First-principles data

## Ta$_4$Ni$_3$ (P6/mmm, hexagonal)
MACE-MPA-0 (machine-learned potential) results
frequency of the lowest Γ-point optical mode (negative values denote imaginary frequencies): 72.13 1/cm

## Ta$_3$SnO$_8$ (P2, monoclinic)
PET-OMat-S (machine-learned potential) results
frequency of the lowest Γ-point optical mode (negative values denote imaginary frequencies): 88.87 1/cm

## Fe3Co3Mn2 (Fmmm)
PBEsol results
remark: doubtful
frequency of the lowest Γ-point optical mode (negative values denote imaginary frequencies): 137.7 1/cm

## cubic barium zirconium oxide (Pm-3m, cubic), ε$_{biax}$ = -1% in the (110) plane
r2SCAN results
frequency of the lowest Γ-point optical mode (negative values denote imaginary frequencies): 100.8 1/cm
orientationally averaged electronic relative permittivity ε$_r$,∞: 4.486
directionally averaged long-wavelength refractive index: 2.118
measured: unstrained BaZrO3 (Pm-3m): electronic permittivity = 4

## YOs$_3$B$_2$ (P6/mmm, hexagonal)
HSE06 results
frequency of the lowest Γ-point optical mode (negative values denote imaginary frequencies): -40.46 1/cm

## C$_{11}$H$_{15}$CuCl$_2$N$_2$O$_2$ (P1, triclinic), P = 1 GPa
PET-MAD-S 1.6+D3(BJ) (machine-learned potential) results
frequency of the lowest Γ-point optical mode (negative values denote imaginary frequencies): 62.35 1/cm

## SnHfS2Se2, sheet
PET-OMat-S (machine-learned potential) results
frequency of the lowest Γ-point optical mode (negative values denote imaginary frequencies): 33.13 1/cm

## Nb$_4$N$_3$ (R-3m, rhombohedral)
PET-MAD-S 1.6 (machine-learned potential) results
frequency of the lowest Γ-point optical mode (negative values denote imaginary frequencies): 81.60 1/cm